DFT results

## gaseous B(SiH3)2⁺, singlet, cation of: bis(silyl)boron
ωB97X-D3(BJ) results
q$_{Hirshfeld}$(B): 0.33 e
Hirshfeld charge on each silyl ligand: 0.33 e

## gaseous BH3(OH2), name: aquatrihydridoboron
ωB97X-D3(BJ) results
q$_{Hirshfeld}$(B): -0.04 e
Hirshfeld charge q per single-atom H ligand on the central B: -0.11 e
Hirshfeld charge on the aqua ligand: 0.34 e

## gaseous BF2I, name: difluoroiodoborane
ωB97X-D3(BJ) results
q$_{Hirshfeld}$(B): 0.29 e
Hirshfeld charge on each F atom: -0.13 e
q$_{Hirshfeld}$(I): -0.02 e

## gaseous B(SiH3)⁺, doublet, cation of: (silyl)boron
ωB97X-D3(BJ) results
q$_{Hirshfeld}$(B): 0.52 e
q$_{Hirshfeld}$(SiH3): 0.48 e
spin population (Hirshfeld) of the boron atom: 0.78
spin population on the SiH3 fragment from Hirshfeld analysis: 0.22

## gaseous B(NHMe)3⁺, doublet, cation of: tris(methylamino)borane
ωB97X-D3(BJ) results
q$_{Hirshfeld}$(B): 0.24 e
least positive Hirshfeld charge on one methylamido ligand: 0.14 e
most positive Hirshfeld charge on one methylamido ligand: 0.51 e
spin population (Hirshfeld) of the boron atom: 0.01
lowest Hirshfeld spin population on one methylamido ligand: 0.12
highest Hirshfeld spin population on one methylamido ligand: 0.78

## gaseous BH2Et⁺, doublet, cation of: ethylborane
ωB97X-D3(BJ) results
q$_{Hirshfeld}$(B): 0.24 e
lowest net charge from Hirshfeld population analysis on any single-atom H ligand of the central B: 0.01 e
Hirshfeld charge of the most positive terminal H attached to the central B: 0.03 e
q$_{Hirshfeld}$(Et): 0.72 e
spin population (Hirshfeld) of the boron atom: 0.23
minimum spin population (Hirshfeld) of a terminal hydrogen atom bound to the central boron: 0.01

## gaseous BMe2(OAc), name: (acetato)dimethylborane
ωB97X-D3(BJ) results
q$_{Hirshfeld}$(B): 0.17 e
stockholder (Hirshfeld) charge on each methyl ligand: -0.09 e
Hirshfeld charge on the acetato ligand: 0.01 e

## gaseous BBr2⁻, singlet, anion of: boron dibromide
ωB97X-D3(BJ) results
q$_{Hirshfeld}$(B): -0.31 e
Hirshfeld charge on each Br atom: -0.34 e

## gaseous BCl2(NEt2)⁺, doublet, cation of: dichloro(diethylamino)borane
ωB97X-D3(BJ) results
q$_{Hirshfeld}$(B): 0.23 e
Hirshfeld charge on each Cl atom: 0.05 e
diethylamido (NEt2) Hirshfeld group charge: 0.66 e
spin population (Hirshfeld) of the boron atom: 0.04
Hirshfeld spin on each Cl: 0.03
Hirshfeld spin population ρ$_s$(NEt₂): 0.90

## gaseous BCl2(OH2), name: aquadichloroboron
ωB97X-D3(BJ) results
q$_{Hirshfeld}$(B): -0.01 e
Hirshfeld charge on each Cl atom: -0.16 e
Hirshfeld charge on the aqua ligand: 0.34 e
spin population (Hirshfeld) of the boron atom: 0.70
Hirshfeld spin on each Cl: 0.11
Hirshfeld spin population on the aqua ligand: 0.07

## gaseous BMe3(PH3), name: trimethyl(phosphine)boron
ωB97X-D3(BJ) results
q$_{Hirshfeld}$(B): 0.01 e
stockholder (Hirshfeld) charge on each methyl ligand: -0.12 e
sum of Hirshfeld atomic charges over the phosphine ligand: 0.36 e

## gaseous BCl(OtBu), name: (tert-butoxo)chloroboron
ωB97X-D3(BJ) results
q$_{Hirshfeld}$(B): 0.11 e
q$_{Hirshfeld}$(Cl): -0.10 e
sum of Hirshfeld atomic charges over the tert-butoxido ligand: -0.01 e
spin population (Hirshfeld) of the boron atom: 0.71
spin population (Hirshfeld) of the chlorine atom: 0.14
Hirshfeld spin population on the tert-butoxide ligand: 0.15

## gaseous BH(OMe)⁺, singlet, cation of: hydrido(methoxo)boron
ωB97X-D3(BJ) results
q$_{Hirshfeld}$(B): 0.59 e
Hirshfeld charge on the terminal H atom bonded to the central B: 0.09 e
charge on the MeO ligand from Hirshfeld population analysis: 0.32 e

## gaseous BH2(OtBu)⁺, doublet, cation of: (tert-butoxy)borane
ωB97X-D3(BJ) results
q$_{Hirshfeld}$(B): 0.34 e
Hirshfeld charge q per single-atom H ligand on the central B: 0.07 e
sum of Hirshfeld atomic charges over the tert-butoxido ligand: 0.52 e
spin population (Hirshfeld) of the boron atom: 0.10
unpaired spin population on each terminal H of the central B from Hirshfeld analysis: 0.16
Hirshfeld spin population on the tert-butoxide ligand: 0.58

## gaseous B(SH)⁺, doublet, cation of: (sulfanyl)boron
ωB97X-D3(BJ) results
q$_{Hirshfeld}$(B): 0.54 e
Hirshfeld charge of the sulfanyl group: 0.46 e
spin population (Hirshfeld) of the boron atom: 0.91
Hirshfeld spin population on the sulfanyl ligand: 0.10

## gaseous BMe2(NSi2H6)⁻, doublet, anion of: (disilylamino)dimethylborane
ωB97X-D3(BJ) results
remark: the ion is at best metastable
q$_{Hirshfeld}$(B): 0.01 e
stockholder (Hirshfeld) charge on each methyl ligand: -0.20 e
Hirshfeld charge on the disilylamido ligand: -0.60 e
spin population (Hirshfeld) of the boron atom: 0.43
Hirshfeld fragment spin population per methyl ligand: 0.09
Hirshfeld spin population on the disilylamido ligand: 0.38